DFT results

A surface Ru atom (bonded to H and 9 Ru; level with the adsorbate-free surface's top heavy atom; one of 3 alike) beside adsorbed atomic H on clean Ru(0001) surface (adsorption density 0.99 nm⁻²) was studied in RPBE ΔSCF on r2SCAN+rVV10 geometries, where its binding energy Eb of the ruthenium 3d5/2 level with respect to the Fermi energy after calibration to one experimental line equals 279.68 eV and its Ru 3d5/2 binding energy shift relative to the substrate peak equals -0.31 eV.

Tetrakis(dimethylamido)zirconium adsorbed on bare W(110) (1.13 nm² cell, gas at 10 Pa) was studied in transition-state theory on r2SCAN+rVV10, where its log10 θeq of the intact molecule at 250 °C, neglecting reactions equals 0.0.

A hydroxyl's H at interstitial H (charge -1; with two electrons trapped on metals) in non-crystalline InGaZnO₄ was studied in LAK on r2SCAN geometries (remark: such values missed their lab check, which had only other elements; a learned potential made the glass; some sites may ionize in a larger cell; some sites aren't minima in HSE06; most sites include a lasting rearrangement of the glass; most sites are probably less stable than at charge +1), where its ²H C_Q magnitude (mean of the 14 sites on O bonded to 1 In and 2 Zn) equals 0.257 MHz.

Within harmonic transition-state theory on r2SCAN+rVV10//rev-vdW-DF2, CH₃C(CH₃)NH(ads) → CH₃C(CH₃)N(ads) + H(ads) on Al-terminated Al₃Ta(110) (remark: the same calculation in rev-vdW-DF2 missed its lab check on barriers; a structure isn't fully relaxed; the program warned about an electronic state; a lower minimum than the products' lies just after the saddle) is found to have a base-10 logarithm of the per-site reverse rate constant in s⁻¹ at 300 °C and unit coverages of 2.4.